{"compound": "tetragonal AsCrGeO6", "space_group": "P4_2nm", "method": "r2SCAN+U", "average volume per atom [Å3/atom]": 9}
{"compound": "trigonal Cd4Ge2Te7Zn", "space_group": "P3m1", "method": "r²SCAN", "average volume per atom [Å3/atom]": 32}
{"compound": "trigonal Al2Ge2SrZn2", "space_group": "P-3m1", "method": "r²SCAN", "average volume per atom [Å3/atom]": 22}
{"compound": "rhombohedral lutetium tribromide (LuBr3)", "space_group": "R-3c", "method": "r²SCAN", "average volume per atom [Å3/atom]": 32}